Simulation summary

crystal, symmetry, system, functional, minimum Cr–P interatomic distance in charge state +1 [angstrom], off-center displacement of Cr (charge state +1) [angstrom], minimum Cr–P interatomic distance in charge state 0 [angstrom], off-center displacement of Cr (charge state 0) [angstrom], minimum Cr–P interatomic distance in charge state -1 [angstrom], off-center displacement of Cr (charge state -1) [angstrom]
Ga3AlP4, No. 215, "Cr at the Al position, ordered alloy", r²SCAN, 2.32, 0.01, 2.35, 0.10, 2.38, 0.00